Computed values

* Co1 La4 Mg1 in F-43m: DFT (r2SCAN) (remark: has imaginary modes; without LO-TO splitting) maximum zone-center phonon frequency (no LO-TO splitting) 255 cm-1
* BaMo3(BO3)4 in C2: r2SCAN+U (remark: without LO-TO splitting) maximum zone-center phonon frequency (no LO-TO splitting) 1378 cm-1